DFT results

| Crystal | Symmetry | Case | Functional | Formation energy [eV/atom] | experiment |
|---|---|---|---|---|---|
| HfZrSi$_2$ | Pmc2$_1$ | - | DFT (PBEsol) | -0.96 | - |
| SnPtS$_4$ | C2/m | - | PBE+D3(BJ) | -0.50 | - |
| 2H-silicon carbide | P6$_3$mc | - | MACE-MPA-0 (machine-learned potential) | -0.27 | SiC (phase not stated): formation enthalpy -65.3 kJ/mol (298 K) |
| TiSnTaS$_6$ | R3 | 2D sheet, 1 layer | r2SCAN+D3(BJ) | -1.00 | - |